According to DFT-r2SCAN, trigonal Zn<sub>2</sub>InNi<sub>2</sub>Ca (P-3m1) has a volume per atom of 17.4 Å³ per atom.
At the GAM level, LiRh2Al (Fm-3m) (remark: without LO-TO splitting) shows a maximum zone-center phonon frequency (no LO-TO splitting) of 472 cm-1.
According to DFT-PBEsol, hexagonal Ca<sub>2</sub>NI (P6<sub>3</sub>/mmc) (pressurized to 0.5 GPa) has a static dielectric constant of 14.6.
According to DFT-r2SCAN, rhombohedral BiRb<sub>3</sub>F<sub>6</sub> (R3) has a CBM effective mass of 1.74 m_e.
At the optB88-vdW level, Nb4AlC2P (P-6m2) shows a DOS near E<sub>F</sub> (about ±0.2 eV) of 0.395 states/eV per atom.
According to MS-B86bl, monoclinic PtSnS<sub>2</sub>Te<sub>2</sub> (P2/m) (-3.6% strain applied along the [100] axis) (remark: doubtful: the gap is so narrow that the bands may be crossed or inverted) has a calculated direct gap E<sub>g</sub>,dir of 0.204 eV.
According to DFT-r2SCAN, orthorhombic ZnIr<sub>2</sub>Ba<sub>2</sub> (Immm) has a DOS near E<sub>F</sub> (about ±0.2 eV) of 0.692 states/eV per atom, an isotropically averaged Drude plasma energy of 3.397 eV and a product of resistivity and electron mean free path, averaged over directions of 21.19 10⁻¹⁶ Ω m².
At the DFT-r2SCAN level, Y2NiZnSi2 (Pmm2) (at 5 GPa) shows a DOS near E<sub>F</sub> (about ±0.2 eV) of 0.537 states/eV per atom.